DFT results

| crystal | symmetry | case | functional | surface energy [J/m²] |
|---|---|---|---|---|
| PaMnCoSi2 | P4/nmm | (104) face | DFT-r2SCAN | 1.92 |
| TaAs | I41md | (103) face | DFT-r2SCAN | 1.86 |